According to HSE06+D3, Se replacing S in CdI2-type SiS2 (2.08% Se) has an a-axis length of 3.261 Å, a cell parameter along the c axis of 5.982 Å, a doped-site bond distance d_avg, averaged over the 3 nearest neighbours of 2.409 Å and a relative variation of the volume per atom of 0.495 %.